Simulation summary

interstitial F near the interface of amorphous Al2O3 on amorphous InGaZnO4, 0.2 Å into the amorphous Al2O3 from interface 1, bonded to 2 Al at charge +1, bonded to 3 Al at charge -1 / r2SCAN (remark: one site in one model; shallow levels aren't counted; includes a wider rearrangement of the stack; the defect moves or rebonds away from this site) / stable charge with the Fermi level at the VBM of amorphous InGaZnO4 1 e / stable charge with the Fermi level at the CBM of amorphous InGaZnO4 -1 e